Task: estimate the PET-OMat-S (machine-learned potential) result for monoclinic Ti$_{2}$WVO$_{8}$ (No. 8) (remark: doubtful: the cell and its end members may not have kept one structure).
Answer: E$_{mix}$ (ref. Ti$_{3}$VO$_{8}$ and W$_{3}$VO$_{8}$, both Cm) -39.78 meV per atom